Computed values

r2SCAN gives Ba₂Mg₁₂Pt₇ (space group P-6) a G of 26.9 GPa, a Young modulus of 71.5 GPa, a transverse contraction ratio of 0.33, a density of 7.42 g/cm^3, a K of 70.6 GPa and a Ranganathan–Ostoja-Starzewski anisotropy index of 0.05.
r2SCAN gives Ba3Sr5 (space group Cmmm) a G of 4.8 GPa, a Young modulus of 12.4 GPa, a transverse contraction ratio of 0.30, a density of 2.91 g/cm^3, a K of 10.5 GPa and a Ranganathan–Ostoja-Starzewski anisotropy index of 7.4.
r2SCAN predicts that Pr₂Ni₅B₄ (space group C2/m) has a G of 73.6 GPa, a Young modulus of 190 GPa, a transverse contraction ratio of 0.29, a density of 7.49 g/cm^3, a K of 154 GPa and a Ranganathan–Ostoja-Starzewski anisotropy index of 0.63.
r2SCAN gives ScAg₅ (space group P-62m) a G of 30.3 GPa, a Young modulus of 82.5 GPa, a transverse contraction ratio of 0.36, a density of 9.06 g/cm^3, a K of 99.1 GPa and a Ranganathan–Ostoja-Starzewski anisotropy index of 0.44.
As measured, Li2GeO3 (Cmc21) has a density of 3.53 g/cm³ (orthorhombic). r2SCAN predicts that Li2GeO3 (space group Cmc21) has a G of 44.9 GPa, a Young modulus of 112 GPa, a transverse contraction ratio of 0.25, a density of 3.53 g/cm^3, a K of 75.5 GPa and a Ranganathan–Ostoja-Starzewski anisotropy index of 0.10.
r2SCAN gives Ni₈As (space group I4/mmm) a G of 84.6 GPa, a Young modulus of 223 GPa, a transverse contraction ratio of 0.32, a density of 9.29 g/cm^3, a K of 208 GPa and a Ranganathan–Ostoja-Starzewski anisotropy index of 0.83.
r2SCAN predicts that Fe₂As₃P (space group Pm) has a G of 135 GPa, a Young modulus of 315 GPa, a transverse contraction ratio of 0.17, a density of 7.07 g/cm^3, a K of 156 GPa and a Ranganathan–Ostoja-Starzewski anisotropy index of 0.41.
r2SCAN gives ScNiRuAl (space group Pmmm) a G of 86.0 GPa, a Young modulus of 220 GPa, a transverse contraction ratio of 0.28, a density of 6.80 g/cm^3, a K of 164 GPa and a Ranganathan–Ostoja-Starzewski anisotropy index of 0.12.
r2SCAN predicts that Sc3ZnC4 (space group Immm) has a G of 117 GPa, a Young modulus of 282 GPa, a transverse contraction ratio of 0.20, a density of 4.41 g/cm^3, a K of 158 GPa and a Ranganathan–Ostoja-Starzewski anisotropy index of 0.19.
r2SCAN+rVV10 gives BaCu₂Te₂Se₆ (space group P-1) a G of 11.9 GPa, a Young modulus of 30.4 GPa, a transverse contraction ratio of 0.28, a density of 5.51 g/cm^3, a K of 21.8 GPa and a Ranganathan–Ostoja-Starzewski anisotropy index of 3.7.
r2SCAN gives Cu₄CrSe₄ (space group I-42m) a G of 26.4 GPa, a Young modulus of 69.9 GPa, a transverse contraction ratio of 0.33, a density of 5.91 g/cm^3, a K of 67.1 GPa and a Ranganathan–Ostoja-Starzewski anisotropy index of 0.32.
r2SCAN predicts that W₃FeB₄ (space group Pmm2) has a G of 199 GPa, a Young modulus of 495 GPa, a transverse contraction ratio of 0.24, a density of 13.6 g/cm^3, a K of 322 GPa and a Ranganathan–Ostoja-Starzewski anisotropy index of 0.11.